| Crystal | Space group | Case | Theory | Remark | Result |
|---|---|---|---|---|---|
| Heusler Ag2InSc(111) | - | - | DFT-PBE | - | surface formation energy 1.1 J/m^2 |
| BaRe2P2 | I4/mmm | (001) surface | DFT-r2SCAN | - | work function φ 1.2 eV |
| Be-doped GaAs (10^18.36 cm⁻³) grown at 500 °C with an anion share of 0.65 | - | - | Our DFT code (r2SCAN) | an upper limit | common logarithm of the compensating charge per cubic centimetre 12 |
| antiperovskite BrLi3O | - | - | an optimally tuned hybrid (PBE-based, with a spin-orbit correction) | - | computed band gap indirectness (E_dir − E_g) from the optimally tuned hybrid 0.00 eV |
| PtGa | Pm-3m | - | DFT-r2SCAN | - | crystallographic density D_x 14.82 g/cm³; crystal binding energy relative to isolated atoms 4.75 eV per atom; density of states at the Fermi level 0.345 per eV per atom |
| Cu3Hf3SbSn3 | R3c, rhombohedral | - | DFT-r2SCAN | - | G-modulus 62 GPa; Young modulus 159 GPa |
| ClInO(001) | Pmmn, orthorhombic | - | r2SCAN+rVV10 | - | depth of the valence band maximum below the vacuum level in semilocal DFT 8.05 eV; electron affinity χ from a semilocal functional 4.97 eV |
| BeSiAs2 | Pmc21 | gap: HSE06, wavelength: 589, thickness: 500 | r2SCAN with independent particles and HSE06's gap, where absorption reaches 1 per μm | by direct transitions alone, 0.63 eV above the indirect gap | absorption onset (α = 1 μm⁻¹) 1.86 eV |
| PoSc | P63/mmc, hexagonal | - | r2SCAN+rVV10 | - | magnetization M 0.0 μ_B/atom |
| BaK2Po2(0001) | P-3m1, trigonal | - | r2SCAN+rVV10 | - | ionization energy 2.9 eV |
| Zn-doped GaAs (10^16.9 cm⁻³) grown at 1000 °C with an anion share of 0.6 | - | - | VASP (PBEsol with hybrid band edges) | - | log10 of the free hole concentration p in cm⁻³ 16.86; common logarithm of the compensating charge per cubic centimetre 15.82; decimal logarithm of the solubility in atoms per cubic centimetre 20.44; supersaturation in energy terms -1.64 eV |
| La2Tl | P63/mmc | (10-10) surface | DFT-PBE | - | surface formation energy 0.7 J/m^2 |
| LaNiGe | P4/nmm | (001) surface, no spin | DFT-r2SCAN | - | surface formation energy 0.4 J/m^2 |
| K2O2Sn | P212121, orthorhombic | - | DFT-HSE06 | - | computed bandgap energy 3.2 eV |
| F3La(0001) | P63/mmc, hexagonal | - | DFT-r2SCAN | - | surface formation energy 0.6 J/m^2 |
| Cl2S2W | C2/m, monoclinic | - | r2SCAN+rVV10 | - | crystallographic density D_x 4.56 g/cm³; decomposition energy (negative if stable) 225 meV atom⁻¹; crystal binding energy relative to isolated atoms 4.10 eV per atom |
| Ba2GaO6Sb | Fm-3m, cubic | - | r2SCAN with spin-orbit coupling | - | spin-orbit split-off energy Δ_SO (r2SCAN) 0.018 eV; VB-edge spin splitting Δ_v from r2SCAN 0.000 meV; valence-band-edge Rashba constant calculated with r²SCAN 0.00 eV Å; spin splitting at the bottom of the conduction band with the r2SCAN meta-GGA 0.000 meV; CBM Rashba splitting parameter calculated with r²SCAN 0.00 eV Å |
| SiH3(NCC(F)(F)F), 200 °C | - | - | Our DFT code (PBE-D3) | - | TS energy on the oxide surface 0.52 eV; surface reaction energy on oxide -0.56 eV; log₁₀ S (selectivity for oxide) 3.14; log₁₀(fraction of the slower surface coated) -2.65 |
| CsCu5Se2Te | Pm, monoclinic | - | DFT-r2SCAN | - | mean atomic volume 20 A^3/atom |
| Br2NbO | C2, monoclinic | - | r2SCAN+rVV10 | - | mean atomic volume 23 A^3/atom |
| Nb-doped WSe2 (10^18 cm⁻³) grown at 675 °C with an anion share of 0.1 | - | - | Our DFT code (r2SCAN) | - | log10 of the free hole concentration p in cm⁻³ 17.76; supersaturation in energy terms -1.04 eV |
| ordered Ge0.75Si0.25O2 | C2/m, monoclinic | - | DFT-r2SCAN | - | mean atomic volume 9 A^3/atom |
| GeNiSb | Pca21, orthorhombic | - | DFT-r2SCAN | - | formation enthalpy 0.0 eV per atom |
| FeO4Rb3 | Fmm2, orthorhombic | - | r2SCAN+U | - | maximum local magnetic moment 2.32 Bohr magnetons; J_s 0.00 T; lowest energy among non-FM spin configurations, referenced to FM -4 meV per magnetic atom |